Calculated properties

When the neutral point defect V_Hf in HfIr4Al3 (space group P4/mmm) (32 atoms/cell) is calculated with r²SCAN+SOC, the average DOS within approximately ±0.4 eV of the Fermi level is 0.283 states/eV per atom.